Calculated properties

Formula; Space group; System; Theory; Remark; Result
TaSn2S4Se2; C2/m; -; mBEEF; -; density of states within about 0.2 eV of the Fermi energy 0.199 states/eV per atom
V8Au; I4/mmm; (101) surface, 5.8 Å film; PBEsol; -; specific surface energy 2.80 J/m^2
Cd₂Hg₄STe₅; P3m1; neutral Vac_Te center (site 3 of 5), 36-atom cell, μ_i = μ_i(pure element); TM; doubtful: it includes the strain energy of another functional's geometry; E_form 2.42 eV
AcHO₂; P2₁/m; -; LDA; -; "direction-averaged optical dielectric constant 3.692; n_∞ (orientational average) 1.921"